compound  case  functional  Co–Ti bond length (additional bond between the reactants) [Å]  MBO(Co–Ti) for the additional bond between reactants 1 and 2  q_Hirshfeld (first reactant fragment) [e]
intermediate formed when Co(CH₂CHCH₂)(CO)₃ undergoes gas-phase ligand exchange with TiCl₄ to yield CoCl(CO)₃ and Ti(CH₂CHCH₂)Cl₃  singlet, with both the old and the new bonds  ωB97X-V  2.92  0.30  0.18